Computed values

| compound | space group | case | method | surface energy per unit area [J m⁻²] |
|---|---|---|---|---|
| Pt₂DyGe₂ | P4/nmm | (100) slab, top layer Pt2DyGe2, then Pt2DyGe2 | r2SCAN | 1.08 |